First-principles data

| formula | symmetry | method | result |
|---|---|---|---|
| Pt4Y3Si4 | Immm | DFT-r2SCAN | unscreened plasma energy of free electrons 3.84 eV; least unscreened plasma energy over polarisations 3.36 eV; lowest plasmon 16.21 eV; plasmonic quality −ε1/ε2 at 633 nm 0.12; sunlight absorbed by an opaque piece 46 %; daylight through a 10 nm film 43 % |
| LaZnSi | Pmmm | DFT-r2SCAN | unscreened plasma energy of free electrons 3.13 eV; least unscreened plasma energy over polarisations 2.86 eV; lowest plasmon 13.37 eV; sunlight absorbed by an opaque piece 51 %; daylight through a 10 nm film 28 %; width of hyperbolic range 0.00 eV |
| SnYb2 | P6_3/mmc | DFT-r2SCAN | unscreened plasma energy of free electrons 1.68 eV; lowest plasmon 12.38 eV; sunlight absorbed by an opaque piece 49 %; daylight through a 10 nm film 21 %; width of hyperbolic range 0.00 eV; mean interband ε2 from 800 to 2500 nm 27 |
| NiAs-type CoAs | - | DFT-r2SCAN | unscreened plasma energy of free electrons 4.50 eV; lowest plasmon 8.23 eV; plasmonic quality −ε1/ε2 at 633 nm 0.29; sunlight absorbed by an opaque piece 42 %; daylight through a 10 nm film 35 %; mean interband ε2 from 800 to 2500 nm 39 |
| AlRhTi | P-62m | DFT-r2SCAN | unscreened plasma energy of free electrons 1.62 eV; least unscreened plasma energy over polarisations 1.56 eV; lowest plasmon 14.42 eV; sunlight absorbed by an opaque piece 43 %; daylight through a 10 nm film 16 %; width of hyperbolic range 0.00 eV |
| LaZrNi2 | P4/mmm | DFT-r2SCAN | unscreened plasma energy of free electrons 4.94 eV; least unscreened plasma energy over polarisations 3.89 eV; lowest plasmon 11.51 eV; plasmonic quality −ε1/ε2 at 633 nm 0.02; sunlight absorbed by an opaque piece 41 %; daylight through a 10 nm film 27 % |
| SnAlAu4Li2 | R-3m | DFT-r2SCAN | unscreened plasma energy of free electrons 7.23 eV; least unscreened plasma energy over polarisations 7.11 eV; lowest plasmon 11.33 eV; plasmonic quality −ε1/ε2 at 633 nm 0.54; sunlight absorbed by an opaque piece 24 %; daylight through a 10 nm film 18 % |
| Ga4Pt3Ca | P4/mmm | DFT-r2SCAN | unscreened plasma energy of free electrons 6.08 eV; least unscreened plasma energy over polarisations 5.35 eV; lowest plasmon 14.42 eV; plasmonic quality −ε1/ε2 at 633 nm 1.5; sunlight absorbed by an opaque piece 26 %; daylight through a 10 nm film 42 % |
| Ga2Ir2BaB | P4/mmm | DFT-r2SCAN | unscreened plasma energy of free electrons 3.66 eV; least unscreened plasma energy over polarisations 3.51 eV; lowest plasmon 13.61 eV; sunlight absorbed by an opaque piece 54 %; daylight through a 10 nm film 29 %; width of hyperbolic range 0.00 eV |
| CuLaCaGe3 | Fmmm | DFT-r2SCAN | unscreened plasma energy of free electrons 3.15 eV; least unscreened plasma energy over polarisations 2.14 eV; lowest plasmon 13.90 eV; sunlight absorbed by an opaque piece 52 %; daylight through a 10 nm film 25 %; width of hyperbolic range 0.00 eV |
| SnPd2BaS4 | I-42m | DFT-r2SCAN | unscreened plasma energy of free electrons 1.73 eV; least unscreened plasma energy over polarisations 1.22 eV; lowest plasmon 14.56 eV; sunlight absorbed by an opaque piece 67 %; daylight through a 10 nm film 58 %; width of hyperbolic range 0.00 eV |
| Ru2FeV3 | P4/mmm | DFT-r2SCAN | unscreened plasma energy of free electrons 4.23 eV; least unscreened plasma energy over polarisations 3.66 eV; lowest plasmon 11.03 eV; sunlight absorbed by an opaque piece 38 %; daylight through a 10 nm film 13 %; width of hyperbolic range 0.00 eV |
| MnCo2Al4 | R-3m | DFT-r2SCAN | unscreened plasma energy of free electrons 4.11 eV; least unscreened plasma energy over polarisations 1.32 eV; lowest plasmon 18.07 eV; plasmonic quality −ε1/ε2 at 633 nm 0.10; sunlight absorbed by an opaque piece 47 %; daylight through a 10 nm film 34 % |
| Y8IrGa2 | C2/m | DFT-r2SCAN | unscreened plasma energy of free electrons 1.74 eV; least unscreened plasma energy over polarisations 1.60 eV; lowest plasmon 12.67 eV; plasmonic quality −ε1/ε2 at 633 nm 0.07; sunlight absorbed by an opaque piece 45 %; daylight through a 10 nm film 29 % |
| HoMo6S8 | R-3 | DFT-r2SCAN | unscreened plasma energy of free electrons 1.48 eV; least unscreened plasma energy over polarisations 0.99 eV; lowest plasmon 21.76 eV; sunlight absorbed by an opaque piece 60 %; daylight through a 10 nm film 25 %; width of hyperbolic range 0.00 eV |
| Be12Pd | I4/mmm | DFT-r2SCAN | unscreened plasma energy of free electrons 4.03 eV; least unscreened plasma energy over polarisations 3.68 eV; lowest plasmon 19.36 eV; sunlight absorbed by an opaque piece 47 %; daylight through a 10 nm film 29 %; width of hyperbolic range 0.00 eV |
| ScTi3Sn2N2 | P3m1 | DFT-r2SCAN | unscreened plasma energy of free electrons 4.32 eV; least unscreened plasma energy over polarisations 2.08 eV; lowest plasmon 15.11 eV; sunlight absorbed by an opaque piece 43 %; daylight through a 10 nm film 26 %; width of hyperbolic range 0.00 eV |
| Zn3Pt4Sr2Ge | P-4m2 | DFT-r2SCAN | unscreened plasma energy of free electrons 4.43 eV; least unscreened plasma energy over polarisations 2.73 eV; lowest plasmon 11.72 eV; plasmonic quality −ε1/ε2 at 633 nm 0.48; sunlight absorbed by an opaque piece 36 %; daylight through a 10 nm film 30 % |
| Ga2Rh4Mg5 | P-1 | DFT-r2SCAN | unscreened plasma energy of free electrons 4.59 eV; least unscreened plasma energy over polarisations 3.87 eV; lowest plasmon 15.23 eV; plasmonic quality −ε1/ε2 at 633 nm 0.11; sunlight absorbed by an opaque piece 44 %; daylight through a 10 nm film 29 % |
| NiCa | R-3m | r2SCAN+rVV10 | unscreened plasma energy of free electrons 3.73 eV; least unscreened plasma energy over polarisations 3.53 eV; plasmonic quality −ε1/ε2 at 633 nm 0.08; sunlight absorbed by an opaque piece 45 %; daylight through a 10 nm film 37 %; mean interband ε2 from 800 to 2500 nm 21 |
| SnLa3O | Cmmm | r2SCAN+rVV10 | unscreened plasma energy of free electrons 2.92 eV; least unscreened plasma energy over polarisations 2.45 eV; lowest plasmon 8.85 eV; plasmonic quality −ε1/ε2 at 633 nm 0.04; sunlight absorbed by an opaque piece 45 %; daylight through a 10 nm film 31 % |
| Zn6Pd5Ni | Cmmm | DFT-r2SCAN | unscreened plasma energy of free electrons 6.98 eV; least unscreened plasma energy over polarisations 5.97 eV; plasmonic quality −ε1/ε2 at 633 nm 0.61; sunlight absorbed by an opaque piece 33 %; daylight through a 10 nm film 35 %; width of hyperbolic range 0.00 eV |
| MnMoNbTa | F-43m | DFT-r2SCAN | unscreened plasma energy of free electrons 5.68 eV; lowest plasmon 11.04 eV; sunlight absorbed by an opaque piece 39 %; daylight through a 10 nm film 14 %; mean interband ε2 from 800 to 2500 nm 39 |
| NiAs-type TiSb | P6_3/mmc | DFT-r2SCAN | unscreened plasma energy of free electrons 2.24 eV; least unscreened plasma energy over polarisations 1.67 eV; lowest plasmon 18.12 eV; sunlight absorbed by an opaque piece 52 %; daylight through a 10 nm film 25 %; width of hyperbolic range 0.00 eV |
| AuCuPtMg3Y3 | P-6 | DFT-r2SCAN | unscreened plasma energy of free electrons 3.97 eV; least unscreened plasma energy over polarisations 3.37 eV; lowest plasmon 12.45 eV; plasmonic quality −ε1/ε2 at 633 nm 0.48; sunlight absorbed by an opaque piece 35 %; daylight through a 10 nm film 28 % |
| Y2Pt4AgGa3 | P-4m2 | DFT-r2SCAN | unscreened plasma energy of free electrons 4.23 eV; least unscreened plasma energy over polarisations 3.95 eV; lowest plasmon 13.54 eV; plasmonic quality −ε1/ε2 at 633 nm 0.47; sunlight absorbed by an opaque piece 38 %; daylight through a 10 nm film 38 % |
| Ni6Ce3Si2 | Im-3m | DFT-r2SCAN | unscreened plasma energy of free electrons 1.31 eV; lowest plasmon 15.31 eV; plasmonic quality −ε1/ε2 at 633 nm 0.20; sunlight absorbed by an opaque piece 40 %; daylight through a 10 nm film 19 %; mean interband ε2 from 800 to 2500 nm 49 |
| GaZn2SrSi | Imm2 | DFT-r2SCAN | unscreened plasma energy of free electrons 4.62 eV; least unscreened plasma energy over polarisations 2.65 eV; lowest plasmon 13.11 eV; sunlight absorbed by an opaque piece 44 %; daylight through a 10 nm film 17 %; width of hyperbolic range 0.48 eV |
| Sn4Pd3IrBa2 | P-4m2 | DFT-r2SCAN | unscreened plasma energy of free electrons 4.14 eV; least unscreened plasma energy over polarisations 2.45 eV; lowest plasmon 11.58 eV; plasmonic quality −ε1/ε2 at 633 nm 0.60; sunlight absorbed by an opaque piece 38 %; daylight through a 10 nm film 40 % |
| PtY6Se5 | C2/m | DFT-r2SCAN | unscreened plasma energy of free electrons 1.52 eV; least unscreened plasma energy over polarisations 1.42 eV; lowest plasmon 15.90 eV; plasmonic quality −ε1/ε2 at 633 nm 0.13; sunlight absorbed by an opaque piece 58 %; daylight through a 10 nm film 57 % |
| In5Pd6Hf | Cmmm | DFT-r2SCAN | unscreened plasma energy of free electrons 4.42 eV; least unscreened plasma energy over polarisations 3.48 eV; lowest plasmon 12.38 eV; plasmonic quality −ε1/ε2 at 633 nm 0.20; sunlight absorbed by an opaque piece 39 %; daylight through a 10 nm film 27 % |
| GaNiYGe2 | Cmmm | DFT-r2SCAN | unscreened plasma energy of free electrons 4.42 eV; least unscreened plasma energy over polarisations 2.83 eV; lowest plasmon 15.83 eV; sunlight absorbed by an opaque piece 46 %; daylight through a 10 nm film 23 %; width of hyperbolic range 0.00 eV |